Simulation summary

formula  case  theory  remark  mean length of its Al-O bonds to the surface before the kick [angstrom]  initial length of the Cl–Al bond to the surface [angstrom]  length of the group's internal Al-Cl bond before the kick [angstrom]  total QTAIM charge of the group prior to recoil [e]  net Bader charge of the kicked aluminum atom prior to recoil [e]  mean Bader charge ⟨q_Al⟩ of its bonding partners before the recoil [e]
reconstructed OH-terminated amorphous Al₂O₃ after substitution of OH by Cl at an areal density of 5.4 nm⁻²  recoil ejection of AlCl from the surface, kick along the outward normal to the group fragment of 1 Al and 1 Cl as a whole with ligands that it shared with its neighbours, which has 3 Al-O and 1 Cl-Al bonds to the surface and whose Al lies 3.80 Å below the highest atom, 1.11 nm² cell at 0 K  r²SCAN  a learned potential made the glass  1.76  2.58  2.17  1.65  2.46  2.47